- tetragonal Cd1 Ti8 (space group I4/mmm, No. 139): PBEsol (remark: doubtful: the average over energy may be far from the value at the Fermi level itself, and can even change the other way) density of states within about 0.2 eV of the Fermi level 1.333 states/eV per atom
- V2Fe3Al (space group P4/mmm): PBEsol+SOC density of states within about 0.2 eV of the Fermi level 0.849 states/eV per atom, largest spin moment on one atom 0.835 μB, largest orbital moment on one atom, in size 0.009 μB